First-principles data

tetragonal Ca2Ce2H9 (space group I4/mmm, No. 139) was studied in DFT (r2SCAN) (remark: the crystal is unstable), where its decomposition energy per H2 released equals 0.52 eV per molecule.